Relaxed structures from a DFT study of a free-standing (011) film of 8 cation layers cut from monoclinic (P21/c) Hf0.5Zr0.5O2; Hf and Zr in alternate planes, with 3 HCl taken up on each face per 38 Å² cell

They can include metastable forms, forms that only their symmetry keeps from distorting, and reference structures, such as a clean host or a free molecule. Many lattices were held, and may come from another functional. Learned potentials proposed many of the starting structures, and made any amorphous part.

A film (6 Cl, 6 H, 8 Hf, 32 O and 8 Zr atoms), relaxed in r2SCAN+rVV10:
60
Lattice="5.1073 0 0 0.8419 7.3607 0 0 0 32.7" pbc="T T F"
H 1.484 4.848 7.002
Cl 1.049 0.997 7.519
Cl 3.524 3.633 7.724
H 1.326 6.259 7.681
O 1.226 5.287 7.822
H 5.051 3.051 8.862
Cl 4.395 7.322 8.938
O 0.577 2.99 9.629
Zr 2.224 4.491 9.701
Hf 1.617 1.066 9.954
O 1.683 6.44 10.085
O 2.874 2.606 10.547
O 3.908 4.937 10.723
Zr 5.124 6.487 11.303
O 0.174 1.153 11.499
Hf 4.586 3.131 11.607
O 1.075 4.556 11.722
O 2.585 0.25 11.755
O 3.445 3.655 13.165
O 5.763 6.556 13.315
Zr 1.4 0.681 13.362
O 0.68 2.703 13.494
Hf 1.752 4.648 13.729
O 2.991 6.207 14.211
O 3.076 1.22 14.407
Zr 4.248 2.788 14.987
O 5.307 4.76 15.208
Hf 4.667 6.784 15.264
O 0.282 0.887 15.386
O 2.514 3.779 15.535
O 3.474 7.297 16.821
O 4.892 2.83 17.024
Zr 1.351 4.307 17.122
O 5.812 6.355 17.168
Hf 0.924 0.939 17.402
O 2.117 2.48 17.975
O 3.06 4.855 18.129
Zr 4.255 6.435 18.646
O 4.487 1.048 18.889
Hf 3.793 3.058 19.01
O 5.366 4.527 19.1
O 1.695 0.054 19.202
O 2.593 3.55 20.573
O 4.927 6.513 20.68
Zr 0.558 0.629 20.771
O 4.952 2.619 20.883
Hf 0.887 4.572 21.135
O 2.09 6.145 21.656
O 2.29 1.128 21.801
Zr 3.45 2.76 22.45
O 4.397 4.697 22.472
Hf 3.794 6.633 22.548
O 4.599 0.742 22.793
O 1.636 3.658 22.912
H 5.126 0.723 23.609
H 1.4 3.971 23.808
Cl 3.029 6.947 24.753
Cl 3.669 2.648 24.896
H 4.863 4.149 25.607
Cl 0.783 4.956 25.698

A film (6 Cl, 6 H, 8 Hf, 32 O and 8 Zr atoms), relaxed in r2SCAN+rVV10:
60
Lattice="5.1073 0 0 0.8419 7.3607 0 0 0 32.2" pbc="T T F"
Cl 1.086 1.052 7.015
H 5.286 4.958 7.1
H 1.197 6.184 7.111
Cl 3.559 3.815 7.189
O 1.087 5.239 7.339
H 5.016 3.075 8.354
Cl 3.59 0.087 8.45
O 0.543 3.033 9.118
Zr 2.184 4.544 9.191
Hf 1.593 1.116 9.44
O 1.692 6.497 9.597
O 2.85 2.677 10.014
O 3.893 5.002 10.195
Zr 5.104 6.549 10.794
O 0.159 1.215 10.997
Hf 4.561 3.19 11.091
O 1.052 4.607 11.207
O 2.579 0.324 11.251
O 3.419 3.707 12.648
O 5.745 6.61 12.803
Zr 1.382 0.74 12.851
O 0.659 2.763 12.986
Hf 1.731 4.704 13.218
O 2.975 6.262 13.692
O 3.053 1.277 13.906
Zr 4.229 2.843 14.474
O 5.287 4.814 14.697
Hf 4.647 6.837 14.754
O 0.263 0.937 14.875
O 2.498 3.841 15.022
O 3.453 7.339 16.31
O 4.874 2.879 16.511
Zr 1.333 4.354 16.61
O 5.793 6.402 16.658
Hf 0.905 0.986 16.891
O 2.102 2.526 17.458
O 3.04 4.9 17.621
Zr 4.237 6.478 18.135
O 4.47 1.092 18.377
Hf 3.774 3.102 18.498
O 5.348 4.57 18.589
O 1.678 0.101 18.691
O 2.575 3.589 20.062
O 4.91 6.555 20.169
Zr 0.541 0.669 20.259
O 4.935 2.66 20.372
Hf 0.869 4.612 20.624
O 2.074 6.185 21.143
O 2.274 1.168 21.29
Zr 3.432 2.798 21.938
O 4.38 4.737 21.96
Hf 3.777 6.673 22.037
O 4.582 0.782 22.282
O 1.619 3.697 22.4
H 5.108 0.763 23.099
H 1.384 4.011 23.296
Cl 3.012 6.991 24.242
Cl 3.656 2.69 24.384
H 4.848 4.193 25.095
Cl 0.769 4.999 25.185

A film (6 Cl, 6 H, 8 Hf, 32 O and 8 Zr atoms), relaxed in r2SCAN+rVV10:
60
Lattice="5.1073 0 0 0.8419 7.3607 0 0 0 33" pbc="T T F"
H 1.487 4.872 6.979
Cl 1.046 1.019 7.498
Cl 3.523 3.656 7.704
H 1.324 6.281 7.66
O 1.225 5.309 7.799
H 5.048 3.072 8.841
Cl 4.392 7.343 8.918
O 0.573 3.012 9.608
Zr 2.221 4.511 9.68
Hf 1.614 1.086 9.933
O 1.679 6.461 10.066
O 2.871 2.627 10.525
O 3.904 4.959 10.705
Zr 5.121 6.509 11.284
O 0.171 1.174 11.478
Hf 4.583 3.153 11.587
O 2.583 0.273 11.735
O 1.071 4.577 11.703
O 3.44 3.673 13.144
Zr 1.398 0.703 13.342
O 5.761 6.577 13.295
O 0.677 2.724 13.473
Hf 1.75 4.669 13.709
O 2.99 6.227 14.189
O 3.072 1.24 14.39
Zr 4.247 2.808 14.966
O 5.305 4.779 15.187
Hf 4.665 6.803 15.245
O 0.28 0.906 15.367
O 2.513 3.801 15.515
O 3.471 7.312 16.801
O 4.891 2.849 17.003
Zr 1.35 4.325 17.102
O 5.81 6.373 17.148
Hf 0.922 0.958 17.383
O 2.117 2.497 17.953
O 3.058 4.873 18.111
Zr 4.255 6.453 18.624
O 4.486 1.065 18.867
Hf 3.791 3.076 18.992
O 5.364 4.546 19.082
O 1.696 0.073 19.186
O 2.591 3.565 20.553
O 4.926 6.534 20.661
Zr 0.559 0.647 20.754
O 4.951 2.632 20.862
Hf 0.889 4.581 21.115
O 2.085 6.158 21.645
O 2.281 1.139 21.797
Zr 3.453 2.773 22.443
O 4.4 4.714 22.44
Hf 3.799 6.642 22.513
O 4.599 0.749 22.768
O 1.631 3.666 22.897
H 5.093 0.773 23.603
H 1.34 3.877 23.803
Cl 3.761 2.7 24.838
Cl 3.146 6.902 24.781
Cl 0.905 4.605 25.958
H 2.004 5.273 26.021

A film (6 Cl, 6 H, 8 Hf, 32 O and 8 Zr atoms), relaxed in r2SCAN+rVV10:
60
Lattice="5.1073 0 0 0.8419 7.3607 0 0 0 32.3" pbc="T T F"
Cl 0.765 5.331 7.018
H 1.454 6.535 7.025
Cl 1.285 0.828 7.131
Cl 3.369 3.452 7.386
H 4.666 7.264 8.185
H 5.067 2.93 8.478
O 3.556 0.14 9.081
O 0.605 2.882 9.227
Zr 2.222 4.43 9.347
Hf 1.74 0.986 9.613
O 1.7 6.413 9.599
O 3.97 4.905 10.223
O 2.864 2.603 10.285
Zr 5.148 6.494 10.86
O 0.227 1.13 11.137
Hf 4.631 3.115 11.216
O 1.104 4.567 11.303
O 2.583 0.157 11.41
O 3.504 3.736 12.766
O 5.77 6.541 12.913
Zr 1.396 0.683 12.996
O 0.708 2.725 13.093
Hf 1.771 4.663 13.334
O 2.974 6.226 13.89
O 3.117 1.237 13.969
Zr 4.265 2.814 14.587
O 5.325 4.777 14.824
Hf 4.688 6.801 14.864
O 0.306 0.913 14.985
O 2.515 3.763 15.13
O 3.513 7.358 16.427
O 4.909 2.85 16.624
Zr 1.369 4.332 16.723
O 0.73 6.384 16.766
Hf 0.945 0.967 17.005
O 2.127 2.513 17.597
O 3.093 4.884 17.702
Zr 4.279 6.467 18.244
O 4.508 1.079 18.495
Hf 3.815 3.089 18.608
O 5.389 4.56 18.698
O 1.709 0.069 18.801
O 2.622 3.598 20.172
O 4.949 6.543 20.279
Zr 0.58 0.661 20.37
O 4.977 2.654 20.482
Hf 0.909 4.606 20.734
O 2.108 6.181 21.265
O 2.319 1.163 21.388
Zr 3.474 2.794 22.049
O 4.419 4.732 22.074
Hf 3.817 6.668 22.147
O 4.621 0.779 22.392
O 1.656 3.686 22.509
H 5.151 0.756 23.207
H 1.421 4.003 23.404
Cl 3.045 7.005 24.348
Cl 3.697 2.692 24.496
H 4.883 4.202 25.195
Cl 0.8 5.013 25.282
